DFT results

When a 2D sheet of WMoTe$_4$ is calculated with DFT-PBEsol, the ionization energy is 4.84 eV.
When the (100) surface of AgZnPS4 in I-4 (5.7 Å film) is calculated with DFT-r2SCAN, the ionization energy is 6.31 eV.
We ran PBEsol+SOC on K$_2$UO$_4$(001) in #139 (6.6 Å thick film) and found that its ionization energy is 3.35 eV.
When SrInClBr$_2$(010) in #11 (9.4 Å thick film) is calculated with DFT-r2SCAN, the ionization energy is 5.92 eV.